{"compound": "p(2×2)-O/Ir(111) (0.25 ML, fcc hollow)", "system": "W atom (in Cl5W; bonded to 5 Cl, and to O of the surface) of reacted WCl6 (split into Cl5W (on Ir and O) and Cl (on Ir)), adsorbed at an areal density of 0.98/nm²", "method": "PBEsol ΔSCF on r2SCAN+rVV10 geometries", "remark": "its lab check passed, but had no case like this; its calibration, in a metal, may not carry over; other products may be lower; less sure for a transition metal in a compound", "core-level W 4f7/2 binding energy (from the Fermi level, calibrated to one measured line) [eV]": 33.08}
{"compound": "bare W(110)", "system": "surface W atom (bonded to 10 W, and to O of the adsorbate; 0.1 Å above the adsorbate-free surface's top heavy atom; one of 2 alike) beside the adsorbed product of the step MoO2Cl2 → MoO2Cl* + Cl*, coverage 0.88 per nm²", "method": "r2SCAN ΔSCF on r2SCAN+rVV10 geometries", "remark": "its lab check passed, but had no case like this; the product may have lower forms", "core-level W 4f7/2 binding energy (from the Fermi level, calibrated to one measured line) [eV]": 31.55, "core-level W 4f7/2 binding-energy shift (relative to the substrate's own line) [eV]": 0.16, "initial-state part of the W 4f7/2 shift (relative to the substrate's own line) [eV]": 0.30, "final-state (screening) part of the W 4f7/2 shift (relative to the substrate's own line) [eV]": -0.14}
{"compound": "amorphous HfO2 between W(110) electrodes with 6.2 more O per nm²", "system": "W atom (bonded to 13 W at 2.51 to 3.17 Å; 2.3 Å into the electrode from the electrode's outer plane) in a stack", "method": "r2SCAN ΔSCF", "remark": "atoms' shifts narrowly missed their lab check; one small model of the interface; the stack has a lower, rebuilt form", "core-level W 4f7/2 binding energy (from the Fermi level, calibrated to one measured line) [eV]": 31.07, "core-level W 4f binding-energy shift (relative to the mean line inside the electrode) [eV]": -0.01}
{"compound": "hydroxylated m-HfO2(-111) with terminal and bridging OH coverages of 2.3 and 2.3 nm⁻²", "system": "W atom (in F5W; bonded to 5 F, and to 2 O of the surface) of the adsorbed product of the step O-H* + WF6 → O-WF5* + HF, adsorbed at an areal density of 0.76/nm²", "method": "PBEsol ΔSCF on r2SCAN+rVV10 geometries", "remark": "its lab check passed, but had no case like this; its calibration, in a metal, may not carry over; the product may have lower forms; less sure, as electrons probably drifted into a level that the hole pulls down; functionals disagree widely; less sure for a transition metal in a compound", "core-level W 4f7/2 binding energy (from the vacuum level of the adsorbate-free surface, calibrated to one measured line) [eV]": 41.09}
{"compound": "bare α-Al2O3(0001)", "system": "W atom (bonded to 4 N, and to 2 O of the surface) of intact adsorbed W(NtBu)2(NMe2)2, coverage 0.73 per nm²", "method": "PBEsol ΔSCF on r2SCAN+rVV10 geometries", "remark": "its lab check passed, but had no case like this; its calibration, in a metal, may not carry over; less sure, as electrons probably drifted into a level that the hole pulls down; less sure for a transition metal in a compound", "core-level W 4f7/2 binding energy (from the vacuum level of the adsorbate-free surface, calibrated to one measured line) [eV]": 39.45}
{"compound": "amorphous SiO2 surface at a coverage of 4.1 OH per nm²", "system": "W atom (in F3W; bonded to 3 F, and to 3 O of the surface) of the adsorbed product of the step O-H* + (O)2WF4* → (O)3WF3* + HF (earlier: WF6 binds at O-H and loses F as HF, then the grafted group loses F as HF to another O-H), adsorbed at an areal density of 0.69/nm²", "method": "PBEsol ΔSCF on r2SCAN+rVV10 geometries", "remark": "its lab check passed, but had no case like this; one small patch, and a learned potential made the glass; the surface is metastable, as it has a lower form; its calibration, in a metal, may not carry over; the product may have lower forms; less sure, as electrons probably drifted into a level that the hole pulls down; functionals disagree widely; less sure for a transition metal in a compound", "core-level W 4f7/2 binding energy (from the vacuum level of the adsorbate-free surface, calibrated to one measured line) [eV]": 42.51}
{"compound": "pristine CoSi2(111) terminated by a complete Si–Co–Si triple layer", "system": "W atom (in F5W; bonded to 5 F, and to Co of the surface) of reacted WF6 (split into F5W (on Co and Si) and F (on Si)), adsorbed at an areal density of 0.91/nm²", "method": "RPBE ΔSCF on r2SCAN+rVV10 geometries", "remark": "its lab check passed, but had no case like this; its calibration, in a metal, may not carry over; other products may be lower; less sure for a transition metal in a compound", "core-level W 4f7/2 binding energy (from the Fermi level, calibrated to one measured line) [eV]": 33.65}
{"compound": "orthorhombic Hf0.5Zr0.5O2 between W(001) electrodes", "system": "W atom (bonded to 9 W at 2.58 to 3.44 Å and 1 Zr at 3.10 Å; in the electrode's outer plane that the polarization points away from) in a stack", "method": "r2SCAN ΔSCF", "remark": "atoms' shifts narrowly missed their lab check; one small model of the interface", "core-level W 4f7/2 binding energy (from the Fermi level, calibrated to one measured line) [eV]": 30.67, "core-level W 4f binding-energy shift (relative to the mean line inside the electrode) [eV]": -0.29}